First-principles data

gaseous AlCl2(OEt), name: dichloro(ethoxo)aluminium; G0W0@ωB97X-D3(BJ)//ωB97X-D3(BJ) (remark: not checked against measurements); ionisation energy of occupied level 2, counted from the highest, degenerate levels grouped 12.2 eV; ionisation energy of occupied level 3, counted from the highest, degenerate levels grouped 12.7 eV; ionisation energy of occupied level 4, counted from the highest, degenerate levels grouped 13.5 eV; ionisation energy of occupied level 5, counted from the highest, degenerate levels grouped 13.9 eV; ionisation energy of occupied level 6, counted from the highest, degenerate levels grouped 14.0 eV; ionisation energy of occupied level 7, counted from the highest, degenerate levels grouped 14.7 eV
gaseous Te(NMe2)2, name: bis(dimethylamido)tellurium; G0W0@ωB97X-D3(BJ)//ωB97X-D3(BJ) (remark: not checked against measurements); ionisation energy of occupied level 2, counted from the highest, degenerate levels grouped 8.2 eV; ionisation energy of occupied level 3, counted from the highest, degenerate levels grouped 9.3 eV; ionisation energy of occupied level 4, counted from the highest, degenerate levels grouped 10.9 eV; ionisation energy of occupied level 5, counted from the highest, degenerate levels grouped 12.5 eV; ionisation energy of occupied level 6, counted from the highest, degenerate levels grouped 13.1 eV; ionisation energy of occupied level 7, counted from the highest, degenerate levels grouped 13.7 eV
gaseous Ga(vinyl), name: vinylgallium; G0W0@ωB97X-D3(BJ)//ωB97X-D3(BJ) (remark: not checked against measurements); ionisation energy of occupied level 2, counted from the highest, degenerate levels grouped 10.2 eV; ionisation energy of occupied level 3, counted from the highest, degenerate levels grouped 12.4 eV; ionisation energy of occupied level 4, counted from the highest, degenerate levels grouped 13.9 eV; ionisation energy of occupied level 5, counted from the highest, degenerate levels grouped 15.8 eV; ionisation energy of occupied level 6, counted from the highest, degenerate levels grouped 18.6 eV; ionisation energy of occupied level 7, counted from the highest, degenerate levels grouped 24.0 eV
gaseous AlH2(vinyl), name: dihydrido(vinyl)aluminium; G0W0@ωB97X-D3(BJ)//ωB97X-D3(BJ) (remark: not checked against measurements); ionisation energy of occupied level 2, counted from the highest, degenerate levels grouped 10.8 eV; ionisation energy of occupied level 3, counted from the highest, degenerate levels grouped 11.3 eV; ionisation energy of occupied level 4, counted from the highest, degenerate levels grouped 13.6 eV; ionisation energy of occupied level 5, counted from the highest, degenerate levels grouped 14.6 eV; ionisation energy of occupied level 6, counted from the highest, degenerate levels grouped 16.0 eV; ionisation energy of occupied level 7, counted from the highest, degenerate levels grouped 19.0 eV
gaseous AlCl3(OH2), name: aquatrichloroaluminium; G0W0@ωB97X-D3(BJ)//ωB97X-D3(BJ) (remark: not checked against measurements); ionisation energy of occupied level 2, counted from the highest, degenerate levels grouped 11.8 eV; ionisation energy of occupied level 3, counted from the highest, degenerate levels grouped 12.2 eV; ionisation energy of occupied level 4, counted from the highest, degenerate levels grouped 13.4 eV; ionisation energy of occupied level 5, counted from the highest, degenerate levels grouped 14.7 eV; ionisation energy of occupied level 6, counted from the highest, degenerate levels grouped 16.5 eV; ionisation energy of occupied level 7, counted from the highest, degenerate levels grouped 19.1 eV
gaseous SnFI, name: fluoroiodotin; G0W0@ωB97X-D3(BJ)//ωB97X-D3(BJ) (remark: not checked against measurements); ionisation energy of occupied level 2, counted from the highest, degenerate levels grouped 10.1 eV; ionisation energy of occupied level 3, counted from the highest, degenerate levels grouped 10.1 eV; ionisation energy of occupied level 4, counted from the highest, degenerate levels grouped 13.1 eV; ionisation energy of occupied level 5, counted from the highest, degenerate levels grouped 13.9 eV; ionisation energy of occupied level 6, counted from the highest, degenerate levels grouped 16.3 eV; ionisation energy of occupied level 7, counted from the highest, degenerate levels grouped 21.0 eV